DFT results

formula	symmetry	method	mean electron mass [electron masses]	experiment
MnMgSiO<sub>5</sub>	#2	r2SCAN+U	9.20	-
In<sub>2</sub>PoS<sub>4</sub>	#87	r2SCAN+rVV10	0.34	-
Cr<sub>2</sub>Sr<sub>2</sub>OSe<sub>2</sub>F<sub>2</sub>	#139	r²SCAN	0.84	-
Rb2AgHCl6	P21/c	r2SCAN+rVV10	2.50	-
SnCa<sub>3</sub>Te<sub>4</sub>	#123	r2SCAN+rVV10	0.18	-
ZnBaSiS<sub>4</sub>	#43	r2SCAN+rVV10	0.81	-
thulium(III) iodide (TmI<sub>3</sub>)	#12	r2SCAN+rVV10	0.77	-
Al<sub>4</sub>BaAs<sub>2</sub>O<sub>12</sub>	#87	r²SCAN	0.60	-
phosphorus oxynitride (PON)	#24	r²SCAN	0.77	-
PaAu<sub>2</sub>Rb<sub>2</sub>Te<sub>4</sub>	#12	r2SCAN+rVV10	20.00	-
Sn<sub>3</sub>Sr<sub>14</sub>P<sub>12</sub>	#146	r2SCAN+rVV10	2.20	-
Ag2TeI4	I4/m	r2SCAN+rVV10	0.84	-
AgMn2Cl8	P-1	r2SCAN+U+rVV10	48.00	-
UCm2N4	Pbam	r²SCAN	3.70	-
C<sub>13</sub>H<sub>19</sub>NO<sub>3</sub>	#4	r2SCAN+rVV10	2.10	-
SrBi4Ti4O15	Cmc21	r²SCAN	1.90	-
ZnLi<sub>2</sub>S<sub>2</sub>	#156	r²SCAN	0.25	-
UNa<sub>3</sub>I<sub>2</sub>Br<sub>6</sub>	#12	r2SCAN+U	19.00	-
SnCr<sub>2</sub>K<sub>2</sub>O<sub>6</sub>	#12	r2SCAN+U	2.50	-
cubic perovskite cesium cadmium chloride	-	r2SCAN+rVV10	0.28	-
C<sub>17</sub>H<sub>16</sub>O<sub>4</sub>S<sub>2</sub>	#15	r2SCAN+rVV10	5.20	-
TiSiTe6	C2/m	r2SCAN+rVV10	0.42	-
gallium selenide (GaSe)	#12	r2SCAN+rVV10	0.31	GaSe (phase not stated): electron mass = 1.6 m_e (along c)
V<sub>2</sub>MgAg<sub>2</sub>BaO<sub>8</sub>	#147	r²SCAN	8.70	-